DFT results

We ran r2SCAN on r2SCAN+rVV10 geometries on a free-standing (001) film of 6 cation layers cut from polar orthorhombic (Pca21) HfO2 (polar axis c, 1×2 cell, with 3 × (OH⁻ added on the positive face and H⁺ added on the negative face) per 52 Å² cell) (remark: not checked against measurements; includes the effect of the field from its faces' net charge) and found that its surface excess energy per unit area relative to the parent crystal and gaseous H2O at 0 K, averaged over both sides is 0.862 J m⁻² and its energy with respect to the bulk monoclinic (P21/c) phase and isolated H2O at 0 K is 296.7 meV per cation.

We ran PBEsol on r2SCAN+rVV10 geometries on a free-standing (001) slab of polar orthorhombic (Pca21) Hf0.5Zr0.5O2 with 6 cation layers (polar axis c, Hf and Zr in alternate planes, bare, faces named by its polarization as cut) (remark: not checked against measurements; the film left that phase as it relaxed, and what it became depends on the search) and found that its slab energy in excess of the bulk crystal divided by the total area of both surfaces is 1.553 J m⁻², its total energy relative to the bulk m-phase (P21/c) is 483.0 meV per cation and its vacuum level offset ΔE_vac (positive polar face minus negative polar face) is -0.05 eV.

We ran r2SCAN+rVV10 on a free-standing (101) film of 8 cation layers cut from polar orthorhombic (Pca21) ZrO2 (polar axis c, with 1 NH3 taken up on each face per 37 Å² cell) (remark: not checked against measurements; includes the effect of the field from its faces' net charge; it may have no barrier to the lower form; only metastable) and found that its surface excess energy per unit area relative to the parent crystal and gaseous NH3 at 0 K, averaged over both sides is 1.462 J m⁻², its energy with respect to the bulk monoclinic (P21/c) phase and isolated NH3 at 0 K is 457.8 meV per cation, its adsorption energy per NH3 relative to the bare film (negative if favorable) is -1.576 eV and its E_rel with respect to the lowest minimum located for this film is 32 meV per cation.